| formula | case | method | remark | ²H C_Q [MHz] | EFG tensor asymmetry |
|---|---|---|---|---|---|
| reduced-density amorphous InGaZnO4 (ρ = 4.75 g cm⁻³) | H atom (of a hydroxyl; nearest O at 0.978 and 1.92 Å; its O has Zn at 2.02 Å (which has 4 O), Zn at 2.12 Å (4 O), In at 2.15 Å (5 O)) at interstitial H (charge +1; as a hydroxyl; nearest metals Zn at 2.3 Å, Zn at 2.4 Å, In at 2.6 Å, Zn at 2.7 Å and Ga at 2.9 Å) | HSE06 on r2SCAN geometries | such values missed their lab check, which had only other elements; a learned potential made the glass | 0.257 | 0.08 |